Computed values

| compound | case | functional | remark | result |
|---|---|---|---|---|
| gas-phase reaction ZrCp2Cl2 → ZrCpCl2 + Cp | - | a collision-limit estimate on ωB97M-V//PBE0-D3(BJ) with Lindemann falloff | not checked against measurements | log10 of an upper bound on the rate constant in s⁻¹ (300 °C, in 100 Pa of N2) -12.6 |
| hydroxylated α-cristobalite SiO2(101) with 4.9 single silanols per nm² | etch step (*O)3Si(OH) + HF(g) + HF(g) → (*O)2SiF(OH) + *OH + HF(g) (HF breaking the Si-O back bond, with a second HF as the proton's relay), lateral cell area of 1.63 nm² | ωB97M-V//r2SCAN+rVV10 with a CCSD(T) cluster correction | not checked against measurements; a better way to the gas may need less | desorption energy of the gaseous product 0.52 eV |
| O vacancy near the amorphous HfO2/amorphous InGa3Zn2O8 interface | interface 1, depth 4.1 Å into a-InGa3Zn2O8, CN(Ga) = 1, CN(In) = 2 | HSE06 hybrid DFT | one site in one model; a metastable level; the glass itself may hold the carrier; this method missed its lab check; includes rebonding | vertical level above valence band of amorphous InGa3Zn2O8 (charge +1 to 0) 3.61 eV; relaxation energy after the vertical transition (charge +1 to 0) 0.86 eV; vertical level above valence band of amorphous InGa3Zn2O8 (charge 0 to +1) 1.19 eV; relaxation energy after the vertical transition (charge 0 to +1) 1.55 eV; mass-weighted displacement ΔQ between the charge states (+1/0) 12.1 amu^½ Å |
| an N dangling bond (backed by two Si) near the interface of Si3N4 on Si(111) | 3.1 Å into the amorphous Si3N4 from interface 2, Fermi level at the VBM of Si, against H2 molecules | r2SCAN meta-GGA | one site in one model; not checked against measurements | formation energy from the H-passivated site (charge -1) 1.21 eV |
| HfO2(001) (monoclinic, clean surface) | O atom (in OH; bonded to H, and to 2 Hf of the surface) of reacted acetic acid (split into C2H3O (on Hf and O) and OH (on Hf)), θ = 0.95 nm⁻² | r2SCAN ΔSCF on r2SCAN+rVV10 geometries | its lab check passed, but had no case like this; the surface is metastable, as it has a lower form; other products may be lower | core-level O 1s binding energy (from the vacuum level of the adsorbate-free surface, calibrated to one measured line) 537.14 eV; core-level O 1s binding-energy shift (relative to the substrate's own line) 1.09 eV; initial-state part of the O 1s shift (relative to the substrate's own line) 0.00 eV; final-state (screening) part of the O 1s shift (relative to the substrate's own line) 1.09 eV |
| WS2 (3 layers, stacking AbA/CaC/AbA) | bottom-up stacking notation, uppercase anions | DFT-LDA | not checked against measurements | valence band maximum relative to the vacuum above -5.401 eV; conduction band minimum relative to the vacuum above -4.285 eV |
| gaseous SnF2Cl2⁺ | doublet, cation of: dichlorodifluorotin | ωB97X-D3(BJ) | - | Sn-F distance (center to ligand) 1.852 Å; Sn-Cl distance (center to ligand) 2.332 Å; Cl-Sn-Cl angle 71 degrees; Cl-Sn-F angle 116 degrees; F-Sn-F angle 115 degrees |
| otherwise H-terminated Si(110) | band of the symmetric Si-H stretch of SiH2 bonded to Cl and Si (one mode per cell) at the reacting site after the step SiH2Cl2(g) → SiH2Cl* + Cl* (at two bonded surface atoms (bare Si and bare Si)), lateral cell size 1.3 nm² | r2SCAN+rVV10 | not checked against measurements; this method's intensities are noisy on Si and Ge, and weak ones by twofold or more; the product may have lower forms | infrared intensity (per cell, field normal to the surface) 1.9 km/mol |
| Ir substitutional at the Mo site of freestanding single-layer 2H-MoSe2 | - | dielectric-dependent range-separated hybrid r2SCAN | - | most stable charge with Fermi level in mid gap 0.00 e; highest stable charge 2 e; lowest stable charge -1 e |
| Si dangling-bond defect of the Si_2O≡Si type near the interface of Al2O3 on Si(001) | 0.6 Å into the Si from interface 1, the upper (001) face of Si against Al2O3, total charge 0, reaction: Si• + HCl → Si-Cl + H | LC-ωPBE | one path at one site in one model; the released atom ends up bonded, not free; not checked against measurements | energy of the initial state relative to the neutral dangling bond alone and HCl in the gas 1.46 eV; reaction energy from separated reactants to separated products 0.90 eV |
| monoclinic (P21/c) Hf0.5Zr0.5O2 with Nd on 18.8% of the cation sites and compensating vacancies on 4.69% of the O sites | stress-free, one quasi-random Hf13Zr13Nd6O61 cell | r2SCAN meta-GGA | not checked against measurements; a more distorted form of the stress-free monoclinic phase is lower | shortest edge of the pseudocubic cell 5.242 Å; middle edge of the pseudocubic cell 5.250 Å; longest edge of the pseudocubic cell 5.383 Å |
| self-trapped holes (a peroxide at charge +2) in amorphous InGaZnO4 (cooled at 3 K/ps) | on atoms within a few Å of an O site at the top of the valence band, originally bonded to Ga at 1.82 Å, Zn at 1.89 Å, Zn at 1.90 Å, Fermi level at the conduction band minimum, against the perfect film | DD-PBE0 | a learned potential made the glass; not checked against measurements, and a related check on crystals missed; one site in one model | formation energy (charge +2) 4.25 eV |
| a Ga dangling bond (backed by three N) near the interface of SiO2 on the polar faces of GaN | 0.7 Å into the GaN from interface 1, the Ga face, (0001), of GaN against SiO2, total charge 0, reaction: among the atoms of Ga• + HCl, a step that breaks O-H and forms Ga-Cl | HSE06 hybrid DFT | one path at one site in one model; an end point may not be fully relaxed; the end is hardly a minimum; the products have a lower arrangement; not checked against measurements | reaction energy (final less initial state) 1.00 eV |
| reactant complex of the gas-phase ligand exchange IrCp(CO)2 + Al(CH3)3 → Ir(CH3)(CO)2 + Al(CH3)2Cp | S = 0 | ωB97M-V//ωB97X-D3(BJ) | not checked against measurements | enthalpy at 298 K relative to the separated reactants -66.4 kJ/mol |
| gas-phase bond fission of AlBr2 yielding AlBr + Br | - | B2GP-PLYP-D3(BJ)//ωB97X-D3(BJ) | not checked against measurements | bond dissociation energy at 0 K 2.36 eV |
| Au(111) + 0.9 Br nm⁻² (terrace) | etch step *Au + *Br → AuBr(g) (the Au is an adatom, and takes Br from the terrace), lateral cell area of 1.16 nm² | RPBE//r2SCAN+rVV10 | not checked against measurements; another form of the site takes a further ligand with no barrier | reaction energy (to the separated products) 0.88 eV; reaction energy (to the adsorbed products, before desorption) -0.32 eV |